Computed values

| Compound | Symmetry | Functional | Remark | Mixing energy relative to ScFeRh and ScCoRh in the Imma structure [meV/atom] |
|---|---|---|---|---|
| Co3FeRh4Sc4 | P2/m, No. 10 | DFT (LDA) | doubtful: it includes the strain energy of another functional's geometry | 7.957 |